| compound | case | functional | remark | E(+/0) - E$_{VBM}$ [eV] | E$_{CBM}$ - E(+/0) [eV] |
|---|---|---|---|---|---|
| monoclinic hafnium(IV) oxide | complex formed by Li at an interstitial site and Hf-site Ti, total magnetization (μB): 0 for q = +1, 1 for q = 0 | HISS | this method missed its lab check | 3.54 | 3.04 |